Computed values

Crystal & Space group & Case & Functional & Remark & Result \\
\hline
HZO & Pc & Sc incorporated on the Hf sublattice (Sc$_{\mathrm{Hf}}$), net spin 1 μB at charge 0 and 0 μB at charge -1 & HISS & the same atoms are lower as another defect; such values missed their lab check & relaxation energy in charge state 0, from the equilibrium geometry of charge state -1 1.36 eV; S$_{HR}$ in charge state 0, from the geometry of charge state -1 36; 1D effective phonon energy ħΩ, charge 0, 0/-1 CCD 33 meV; relaxation energy in charge state -1, from the equilibrium geometry of charge state 0 1.45 eV; S$_{HR}$ in charge state -1, from the geometry of charge state 0 36; 1D effective phonon energy ħΩ, charge -1, 0/-1 CCD 36 meV \\
tetragonal vanadium trialuminide & I4/mmm & D022 structure, in tension along [001], other stresses relaxed & r2SCAN meta-GGA & run without spin, though a magnetic state lies lower at the highest stress & energy relative to the unstrained structure at 15% tensile strain 214.4 meV atom⁻¹ \\
sapphire (alumina) & - & Ta incorporated on the Al sublattice (Ta$_{\mathrm{Al}}$), charge -1, spin 3/2, about C3 symmetry, nucleus: O with 4 Al at 1.85 to 2.00 Å, 3.23 Å from the atom with the most spin, mean of 3 alike & HSE06 hybrid DFT & - & p-orbital spin population in the atom's PAW sphere 0.003 electrons \\
monoclinic gallium oxide & - & Sr incorporated on the Ga sublattice (Sr$_{\mathrm{Ga}}$), on the Ga site with 6 O neighbours at a mean 2.00 Å, net spin 2 μB at charge +1 and 1 μB at charge 0, in a metastable form at charge 0 & HISS & the same atoms are lower as another defect; this method missed its lab check & (1+/0) charge transition level above the VBM 1.16 eV; (1+/0) charge transition level below the CBM 4.23 eV \\
W(001)/o-Hf$_{0.5}$Zr$_{0.5}$O$_{2}$/W(001) heterostructure with excess O at an areal density of 6.0 nm⁻² & - & O atom (bonded to 1 W at 2.03 Å and 2 Zr at 2.12 to 2.15 Å; 3.1 Å from the defect's centre; 2.2 Å into the orthorhombic Hf0.5Zr0.5O2 from the electrode's outer plane that the polarization points towards) at N on O's site (in the electrode's outer plane that the polarization points towards) in a stack & PBEsol ΔSCF on r²SCAN geometries & atoms' shifts narrowly missed their lab check; one small model of the interface; the stack has a lower, rebuilt form; includes a wider rearrangement of the stack; atoms move off their sites; the shift's zero is unsure by a few tenths of an eV & O 1s core-level binding-energy shift relative to the mean line 3 to 5.5 Å from the metal in the defect-free orthorhombic Hf$_{0.5}$Zr$_{0.5}$O$_{2}$ -0.03 eV; initial-state part of the O 1s shift (relative to the mean line 3 to 5.5 Å from the metal in the orthorhombic Hf0.5Zr0.5O2 without the defect) 0.61 eV; final-state (screening) part of the O 1s shift (relative to the mean line 3 to 5.5 Å from the metal in the orthorhombic Hf0.5Zr0.5O2 without the defect) -0.64 eV \\
alpha-quartz silica & - & vacancy-H pair (V$_{\mathrm{Si}}$–H$_{\mathrm{i}}$), in its lowest form at each charge & HSE06 hybrid DFT & the supercell may bias an open shell's anisotropy; depends on the cell's size; not checked against measurements & lowest principal value of the force dipole tensor at defect charge q = 0 (positive when it dilates the crystal) -24.4 eV; second-largest principal component of the elastic dipole tensor for charge state 0 (positive if the defect expands the lattice) 4.4 eV; elastic dipole tensor, max. principal value (q = 0, > 0 for expansion) 10.6 eV \\
bare wz-ZnO(10$\bar{1}$0) & - & band of the symmetric Mo-O stretch of O bonded to Mo and three Zn (mixed with the Zn-O stretch of O bonded to Mo and three Zn; one mode per cell) at the reacting site after the step MoO2Cl2 → MoO2Cl* + Cl*, 1.3 nm² cell & r²SCAN+rVV10 & the product may have lower forms & average length of the bonds undergoing the stretching vibration 1.983 Å; Cartesian spring constant between the bonded atoms along the internuclear axis 9.4 eV/Å²; participation of the named motion in the band 57 % \\
cleavage of CH$_{3}$CH* into CH$_{2}$CH* + H* on a D0₂₃ ZrAl$_{3}$(110) slab terminated by Al & - & - & rev-vdW-DF2 & - & stretched C-H bond length in the TS geometry (bond breaking) 1.56 Å; magnitude of the imaginary vibrational wavenumber at the saddle point, slab kept rigid 1070 cm⁻¹; Bader charge on the adsorbate in the transition state (net) -1.57 e; zero-point energy correction to the forward activation energy -0.15 eV \\
undercoordinated C atom substituting for Si in the topmost layer and bonded only to three C near the boundary between SiO$_{2}$ and the polar faces of 4H-SiC (model 4) & - & 0.9 Å into the 4H-SiC from interface 1, the Si face, (0001), of 4H-SiC against SiO2, total charge -1, reaction: C-H → bare C + H in a nearby bond & r²SCAN + harmonic transition-state theory & one path at one site in one model; the bonds that change differ from those named; the products have a lower arrangement; only H's modes are counted, with one too many at the saddle; no tunnelling; the same calculation in HSE06 missed its lab check & kinetic isotope effect on the reverse rate constant, k$_{H}$/k$_{D}$, at 125 °C 1.3; kinetic isotope effect on the reverse rate constant, k$_{H}$/k$_{D}$, at 400 °C 1.1 \\
hexagonal aluminum nitride & P6$_{3}$mc & (10$\bar{1}$0) cleavage through a layer of substitutional Te on N sites, wurtzite structure, 1.62 Te per nm² or 1 per 4 primitive cells of the plane, neutral cell, cut between atomic planes 1.79 Å apart, with Al and N outermost on both sides, with Te on the relaxed surface after cleaving & r2SCAN meta-GGA & may depend on the slab's thickness; may be a surface state & vacuum-referenced binding energy of the highest occupied state of the Te-bearing face 4.17 eV \\
hydrogenated amorphous silicon carbide (a-SiC:H, 42 at.% H, Si$_{40}$C$_{44}$H$_{60}$ cell) & - & reaction Si-C + HBr → Si-Br + H-C of one molecule with one Si-C bond, at one 1.88 Å bond picked as typical, with the attacked Si bonded to 3 C and 1 Si, and the leaving C to 2 H and 2 Si at angles of 101°, 113° and 116° to the bond & transition-state theory on r²SCAN+rVV10 & not checked against measurements; the glass is a bond-switching model; other bonds change too; a higher saddle may lie on the way; no tunnelling or back reaction & log10 of the frequency factor in s⁻¹ at 900 °C, zero-point term included 13.5 \\
reaction Mo((CH3)3CN)2(N(CH3)2)2* → Mo((CH3)3CN)2(CH3NCH2)(N(CH3)2)* + H* on Mo(321) precovered with 3.0 N(CH3)2 per nm² & - & 1.67 nm² cell & optB88-vdW//rev-vdW-DF2 & the same calculation in rev-vdW-DF2 missed its lab check on clean surfaces' barriers; it binds differently on the clean surface; the clean surface's value is doubtful; further bonds break past the saddle & transition-state destabilisation relative to the clean surface, both energies referenced to the gas (positive = less stable) 4.66 eV \\